Computed values

Q: What does r2SCAN on r2SCAN+rVV10 geometries give for a surface Mo atom (bonded to 10 Mo, and to N of the adsorbate; 0.1 Å above the adsorbate-free surface's top heavy atom) beside reacted SiMe3(NMe2) (split into C4H12NSi (on Mo) and CH3 (on Mo)) on clean Mo(110) (adsorbate coverage of 0.89 per nm²) (remark: other products may be lower)?
A: The Bader charge of Mo (ground state) is 0.23 e and the Bader charge of Mo (with the core hole, counting its charge) is -0.23 e.